Computed values

formula & case & theory & remark & result \\
\hline
non-crystalline Al2O3 carrying 7.2 OH per nm² of surface & surface Al atom (bonded to 4 O, and to F of the adsorbate; 1.5 Å below the adsorbate-free surface's top heavy atom) beside reacted ClF3 (split into ClFO (with O from the slab, with no bond to the surface) and 2 × F (on Al)), adsorbed at a surface density of 0.90 × 10¹⁴ per cm² & PBEsol ΔSCF on r²SCAN+rVV10 geometries & its lab check passed, but had no case like this; one small patch, and a learned potential made the glass; the surface is metastable, as it has a lower form; its calibration, in a metal, may not carry over; other products may be lower & core-level Al 2p3/2 binding energy (from the vacuum level of the adsorbate-free surface, calibrated to one measured line) 79.59 eV \\
bare AlN(10-10) & surface Al atom (bonded to 3 N, and to C of the adsorbate; 0.1 Å above the adsorbate-free surface's top heavy atom) beside reacted AlMe3 (split into C2H6Al (on Al and N) and CH3 (on Al)), coverage 1.08 per nm² & HSE06 ΔSCF on r²SCAN+rVV10 geometries & its lab check passed, but had no case like this; its calibration, in a metal, may not carry over; other products may be lower & core-level Al 2p3/2 binding energy (from the vacuum level of the adsorbate-free surface, calibrated to one measured line) 77.34 eV \\
bare RuAl(110) & surface Al atom (bonded to 6 Ru and 3 Al, and to 2 C and Ru of the adsorbate; 0.1 Å below the adsorbate-free surface's top heavy atom) beside intact adsorbed tricarbonyl(2,3-dimethylbutadiene)ruthenium, coverage 1.00 per nm² & RPBE ΔSCF on r²SCAN+rVV10 geometries & its lab check passed, but had no case like this; its calibration, in a metal, may not carry over; at best metastable, as a reacted form is lower & core-level Al 2p3/2 binding energy (from the Fermi level, calibrated to one measured line) 72.43 eV \\
bare NiAl(110) & surface Al atom (bonded to 6 Ni and 4 Al, and to O of the adsorbate; 0.1 Å above the adsorbate-free surface's top heavy atom; one of 2 alike) beside adsorbed atomic O, coverage 1.08 per nm² & RPBE ΔSCF on r²SCAN+rVV10 geometries & its lab check passed, but had no case like this; its calibration, in a metal, may not carry over & core-level Al 2p3/2 binding energy (from the Fermi level, calibrated to one measured line) 72.78 eV \\